Computed values

Compound, Method, Shortest bond from adsorbate O to surface Ru [Å], Shortest bond from adsorbate C to surface Ru [Å], Shortest bond from adsorbate H to surface Ru [Å], O-C bond length within the adsorbate [Å], Longest C-C bond length within the adsorbate [Å], C-H bond length within the adsorbate [Å]
cyclo[CCH2CH2CH(O)CHCH2CH2CH]* on Ru(0001), rev-vdW-DF2, 1.97, 2.06, 1.85, 1.41, 1.54, 1.19